When tetragonal FeI4 [I-42m, No. 121] is calculated with LDA, the electronic density of states near the Fermi level (within about 0.2 eV) is 0.791 states/eV per atom, the spin polarization ratio near the Fermi energy is 84.68 % and the largest on-site spin moment is 3.380 Bohr magnetons.

When monoclinic CrCu2Ag2Te4 [C2/m, No. 12] (on the lattice of Na2Cu2CrTe4) is calculated with r2SCAN, the electronic density of states near the Fermi level (within about 0.2 eV) is 0.304 states/eV per atom, the spin polarization ratio near the Fermi energy is 11.18 % and the largest on-site spin moment is 3.410 Bohr magnetons.